Simulation summary

We ran HSE on tetragonal Hf₂SnSb₃ (P4̄m2, #115) (under biaxial strain of +0.75% in the (100) plane) and found that its lowest optical phonon at the zone centre (negative if imaginary) is 61.91 cm⁻¹.

We ran PBEsol+D3(BJ)-ATM on monoclinic Al₂Te₂ClBr (Cm, #8) and found that its volume is 29.1 Å³ per atom.